When Cr2 Pd3 Pt3 (Fmmm) (ferromagnetic (010) sheets with alternating magnetization) is calculated with DFT-r2SCAN, the calculated bandgap energy is 0.0 eV. When Y4Sb3S (Pmm2) (on the lattice of Y4Sb3Se) is calculated with BEEF-vdW, the D(E) averaged from about 0.2 eV below to about 0.2 eV above EF is 0.368 states/eV per atom. When Cd1 Mn1 O5 Sr2 (Immm) is calculated with PBEsol+SOC (remark: not the ground state), the maximum spin magnetic moment on a single atom is 2.598 μB and the maximum absolute m_orb over all atomic sites is 0.024 μB. We ran r²SCAN+D3(BJ)-ATM on Al7PAs4Sb2 (R3m) and found that its atomic volume is 24 Å3/atom. Experimentally, Zr (hcp, P63/mmc) has a bulk modulus of 89.8 GPa (polycrystal, 298 K). We ran DFT-r2SCAN on Zr (Fm-3m) and found that its compression modulus is 90 GPa. We ran DFT-r2SCAN on Co4 Ir3 Ti1 (I4/mmm) (P = 9 GPa) (remark: doubtful: it relaxed to a cell whose proportions differ from the given one's by over 8%) and found that its D(E) averaged from about 0.2 eV below to about 0.2 eV above EF is 0.738 states/eV per atom, its near-EF spin polarization is -44.28 % and its maximum spin magnetic moment on a single atom is 1.956 μB. When Ca1 Cs2 Te4 Zn2 (C2/m) is calculated with PET-OMat-S (machine-learned potential), the compression modulus is 18 GPa. We ran PET-MAD-S 1.6 (machine-learned potential) on hexagonal ZrO ((0001) biaxial strain, ε∥ = +1.5%, ε⊥ = 0) and found that its elastic strain energy is 7.576 meV per atom and its mean in-plane normal stress in the tension-positive convention is 6.086 GPa. When NbNi2Al8 (Immm) (+3% biaxial strain in the (100) plane) is calculated with PET-OMAD-S (machine-learned potential), the elastic strain energy is 13.90 meV per atom and the mean in-plane normal stress in the tension-positive convention is 4.838 GPa. We ran DFT-PBEsol on Ba1 Li2 Pd1 (Cmcm) and found that its heat of formation is -0.3 eV/atom. We ran DFT-r2SCAN on Al5 Co4 Rh1 (P4/mmm) and found that its calculated bandgap energy is 0.0 eV. When Ba1 Ca4 Se2 Te3 (Cm) is calculated with DFT-HSE06, the lattice parameter a is 14.92 angstrom, the b is 4.470 angstrom, the c is 11.02 angstrom, the mass per unit volume is 4.349 g/cm3, the mean nearest-neighbour distance is 3.088 angstrom and the lattice parameter β (conventional cell) is 119.4 °. We ran DFT-HSE06 on Sc6SnGeS4 (C2/m) (+2% uniaxial strain along [010]) and found that its calculated bandgap energy is 0.0 eV. We ran DFT-PBEsol on Mg1 O6 Sn2 Sr1 (R3) (remark: doubtful) and found that its hole eff. mass (directional harmonic avg.) is 3.035 m₀. We ran DFT-r2SCAN on Ga1 In9 Pb2 (P4/mmm) and found that its calculated bandgap energy is 0.0 eV. We ran WC on VMn2Si (P4/mmm) (+3% biaxial strain in the (001) plane, other dimensions held) and found that its net spin moment is 0.2 μ_B/atom.